[optB88-vdW//rev-vdW-DF2] the reaction 7/4 ZrI4(g) + 1/2 Si2Cl6(g) + 7/2 H2(g) → ZrSi(s) + 3/4 ZrCl4(g) + 7 HI(g) (remark: this method missed its lab check, putting depositions too far uphill): electronic reaction energy = 5.54 eV, reaction free energy with each gas at 1 bar (200 °C) = 3.93 eV, reaction free energy with each gas at 1 bar (300 °C) = 3.64 eV, reaction free energy with each gas at 1 bar (400 °C) = 3.35 eV
[RPBE//rev-vdW-DF2] reaction 1/2 [ScI3]2(g) + 6 SiH2I2(g) → ScSi(s) + 5 SiHI3(g) + 7/2 H2(g) (remark: this method missed its lab check, putting depositions too far uphill): electronic reaction energy = 1.53 eV, reaction free energy with each gas at 1 bar (200 °C) = 0.68 eV, reaction free energy with each gas at 1 bar (300 °C) = 0.53 eV, reaction free energy with each gas at 1 bar (400 °C) = 0.36 eV
[rev-vdW-DF2] reaction CN* → C* + N* on Al/Co-terminated CoAl(110) precovered with 3.3 I per nm², in-plane cell area 0.91 nm² (remark: this method missed its lab check on clean surfaces' barriers): activation barrier from the adsorbed reactant = 2.34 eV, reverse activation barrier from the separately adsorbed products = 2.06 eV, energy of the transition state less that on the clean surface, both relative to the gas = 0.21 eV
[harmonic transition-state theory on rev-vdW-DF2] reaction NiCp(NO)* → Ni(Cp)* + NO* on Ni-terminated δ-Ni2Si(100) (axes b < a < c) precovered with 3.8 Cl per nm², in-plane cell area 1.05 nm² (remark: this method missed its lab check on clean surfaces' barriers; the layer rearranges into a higher form than its reference, and a lower one may exist; an adsorbate's ring lies on the surface, and has nearly left its metal; may be too fast, as any rise to the separated fragments isn't counted): log10 of the forward rate constant in s⁻¹ (200 °C) = 7.6, log10 of the forward rate constant in s⁻¹ (300 °C) = 8.6, log10 of the forward rate constant in s⁻¹ (400 °C) = 9.4
[DD-PBE0] V_O defect in amorphous SnO₂ (remark: a learned potential made the glass; leaves out levels buried in the valence band; some of its traps are shallow in r2SCAN, and may ionise in a larger cell): standard deviation over sites of the filled Kohn-Sham defect level (charge 0) = 0.41 eV
[RPBE//r2SCAN+rVV10] (110) face of alpha-PdCl₂, reaction Pd(hfac)* + Cl* + Hhfac(g) → Pd(hfac)2* + HCl(g) at a top Pd atom (originally bonded to 4 Cl), surface area of 1.55 nm² per cell (remark: not checked against measurements; a state may be metastable): reaction energy of the ligand's uptake = 1.53 eV
[LC-ωPBE] an O vacancy near the interface of SiO2 on the polar faces of GaN, 1.1 Å into the amorphous SiO2 from interface 2, the N face, (000-1), of GaN against SiO2, total charge 0, reaction: Si-Si + a free H atom → Si• + H-Si, or a bridge of H (remark: one path at one site in one model; not checked against measurements): energy of the initial state relative to the neutral site alone and a free H atom = 0.02 eV, energy of the transition state relative to the neutral site alone and a free H atom = 1.02 eV, energy of the final state relative to the neutral site alone and a free H atom = -1.00 eV
[ωB97M-V//r2SCAN+rVV10] fluorinated α-Al₂O₃(0001) with 15.3×10¹⁴ F/cm², reaction Al(CH3COO)3* → Al vacancy + Al(CH3COO)3(g) at a top Al atom (originally bonded to 3 O and 3 F), surface area of 1.37 nm² per cell (remark: not checked against measurements): desorption energy of the etch product = 3.26 eV
[PW6B95-D3(BJ)//ωB97X-D3(BJ)] the gas-phase oxidative addition IrH(PF3)3 + H2O → IrH2(OH)(PF3)3 (remark: the same calculation in ωB97M-V missed its lab check on transition metals' reaction enthalpies): reaction enthalpy at 298 K = -6.9 kJ/mol
[r²SCAN] Al₃Sc [Pm-3m, no. 221], freestanding 1.3 nm (110) film, 9 atomic layers, Al-terminated on both sides, ordered O adlayer of 4.2 atoms/nm² on the top surface, T = 300 K, transport along [1-10] (remark: not checked against measurements): ballistic conductance per width (Fermi level shifted by -0.2 eV) = 5.26 G₀/nm, ballistic conductance per width (Fermi level shifted by -0.1 eV) = 5.94 G₀/nm, ballistic conductance per width (Fermi level shifted by +0.1 eV) = 5.36 G₀/nm, ballistic conductance per width (Fermi level shifted by +0.2 eV) = 4.82 G₀/nm
[HISS] amorphous gallium zinc oxide (Ga:Zn = 5:1 in atomic ratio) with interstitial oxygen (remark: a learned potential made the glass; not checked against measurements; a lower hop is often missed): standard deviation over sites of the lowest single-hop barrier (charge -2, the spare oxide ion moves on) = 0.42 eV
[r²SCAN] amorphous phase of In-Ga-Zn-O with 2:2:1 cation stoichiometry, hydroxyl's O at interstitial H (charge -1; with two electrons trapped on metals) (remark: such values missed their lab check; a learned potential made the glass; some sites may ionize in a larger cell; some sites aren't minima in HSE06; some sites include a lasting rearrangement of the glass; most sites are probably less stable than at charge +1): size of the quadrupole coupling C_Q of ¹⁷O (mean over 33 sites) = 5.38 MHz, size of the quadrupole coupling C_Q of ¹⁷O (lowest of 33 sites) = 1.76 MHz, size of the quadrupole coupling C_Q of ¹⁷O (highest of 33 sites) = 7.24 MHz, scatter (1σ) of the size of the quadrupole coupling C_Q of ¹⁷O (over 33 sites) = 1.11 MHz, size of the quadrupole coupling C_Q of ¹⁷O (mean over the 5 sites where it's bonded to 2 In) = 5.97 MHz
[r2SCAN+rVV10] PtSSe (Se-Pt-S from the bottom) on HfS₂ bilayer sliding from AbC AbC to AbC BcA stacking, site letters run upward, cations lowercase and anions uppercase, layers constrained to equal in-plane lattice constants (remark: not checked against measurements): lattice constant = 3.617 Å, biaxial strain of the HfS2 layer = -0.29 %, biaxial strain of the PtSSe (Se-Pt-S from the bottom) layer = 0.28 %, magnitude of the electrostatic potential step across a lone PtSSe layer on this lattice = 0.737 V, change in the electrostatic potential step (vacuum above minus below) = 36.9 mV, switchable 2D polarization (half the magnitude of the change in the vertical dipole per area) = 0.163 pC/m
[r²SCAN] InAs [F-43m, no. 216], relaxed (111)[11-2] shear, constant hydrostatic P = 8 GPa, stress and strain measured from the pressurized state: shortest In-As distance (among the unstrained crystal's neighbours, at the highest stress) = 2.55 Å, longest In-As distance (among the unstrained crystal's neighbours, at the highest stress) = 2.58 Å
[r2SCAN on HSE06 geometries] zinc-blende GaAs [F-43m], interstitial Fe, charge +1, spin 3/2, about C3v symmetry, nucleus: Ga with 4 As at 2.41 to 2.53 Å and 1 Fe at 2.56 Å, 2.56 Å from the atom with the most spin, mean of 3 alike (remark: the isotropic part lacks core polarization; in a test radical the isotropic part was over 25% off the all-electron value): isotropic ⁶⁹Ga hyperfine coupling a = -16.8 MHz, axial ⁶⁹Ga hyperfine coupling b (A∥ = a + 2b) = -1.84 MHz
[r2SCAN+rVV10 with HSE06 band edges] 2H-MoTe₂ [P6₃/mmc, no. 194], Na on the Mo site (Na(Mo)): transition level above valence band (0/-1) = 0.42 eV, transition level below conduction band (0/-1) = 0.77 eV, transition level above valence band (-1/-2) = 0.71 eV, transition level below conduction band (-1/-2) = 0.48 eV